First-principles data

1. monoclinic HfO2 (P21/c), La on Hf's site next to Nb on Hf's site, in its lowest form at each charge: r2SCAN meta-GGA (remark: the supercell may bias an open shell's anisotropy; not checked against measurements) lowest principal value of the force dipole tensor at defect charge q = -1, Fermi level at the top of the valence band (positive when it dilates the crystal) 11.0 eV, second-largest principal value of the elastic dipole tensor Pij at q = -1 with the Fermi level at the valence band edge (positive sign for expansion) 17.3 eV, elastic dipole tensor, max. principal value (q = -1, EF at VBM, > 0 for expansion) 22.2 eV
2. 4H-silicon carbide, Nb_Si, energetically preferred configuration in each charge state: HSE06 hybrid DFT (remark: not checked against measurements) lowest principal value of the force dipole tensor at defect charge q = +1, Fermi level at the top of the valence band (positive when it dilates the crystal) 3.5 eV, second-largest principal value of the elastic dipole tensor Pij at q = +1 with the Fermi level at the valence band edge (positive sign for expansion) 13.4 eV, elastic dipole tensor, max. principal value (q = +1, EF at VBM, > 0 for expansion) 13.4 eV
3. zinc-blende GaAs (F-43m), Si on Ga's site next to a vacancy of Ga, in its lowest form at each charge: HSE06 hybrid DFT (remark: the spin is unsure) lowest eigenvalue of the elastic dipole tensor in charge state 0 (positive for lattice expansion) -9.5 eV, second-largest principal component of the elastic dipole tensor for charge state 0 (positive if the defect expands the lattice) -9.2 eV, P1 in the 0 charge state (elastic dipole principal values ordered P1 ≥ P2 ≥ P3, positive for dilatation of the crystal) -3.1 eV
4. low quartz (silica), nearest-neighbor Ge_Si–S_O pair, energetically preferred configuration in each charge state: HSE06 hybrid DFT (remark: the supercell may bias an open shell's anisotropy; not checked against measurements) lowest principal value of the force dipole tensor at defect charge q = +1, Fermi level at the top of the valence band (positive when it dilates the crystal) -0.9 eV, second-largest principal value of the elastic dipole tensor Pij at q = +1 with the Fermi level at the valence band edge (positive sign for expansion) 1.3 eV, elastic dipole tensor, max. principal value (q = +1, EF at VBM, > 0 for expansion) 6.9 eV
5. silicon, nearest-neighbor Au_Si–F_i pair, energetically preferred configuration in each charge state: DD-r²SCAN lowest principal value of the force dipole tensor at defect charge q = -1, Fermi level at the top of the valence band (positive when it dilates the crystal) -0.5 eV, second-largest principal value of the elastic dipole tensor Pij at q = -1 with the Fermi level at the valence band edge (positive sign for expansion) 11.9 eV, elastic dipole tensor, max. principal value (q = -1, EF at VBM, > 0 for expansion) 17.5 eV
6. α-Al2O3 (R-3c), Si on Al's site next to Zn on Al's site, in its lowest form at each charge: DD-r²SCAN (remark: the supercell may bias an open shell's anisotropy; not checked against measurements) lowest principal value of the force dipole tensor at defect charge q = +1, Fermi level at the top of the valence band (positive when it dilates the crystal) -3.1 eV, second-largest principal value of the elastic dipole tensor Pij at q = +1 with the Fermi level at the valence band edge (positive sign for expansion) 0.7 eV, elastic dipole tensor, max. principal value (q = +1, EF at VBM, > 0 for expansion) 8.3 eV
7. wurtzite AlN (P63mc), Be on Al's site next to Ca on Al's site, in its lowest form at each charge: r2SCAN meta-GGA (remark: the pair may not be bound; not checked against measurements) lowest principal value of the force dipole tensor at defect charge q = -2, Fermi level at the top of the valence band (positive when it dilates the crystal) -3.4 eV, second-largest principal value of the elastic dipole tensor Pij at q = -2 with the Fermi level at the valence band edge (positive sign for expansion) 20.3 eV, elastic dipole tensor, max. principal value (q = -2, EF at VBM, > 0 for expansion) 20.4 eV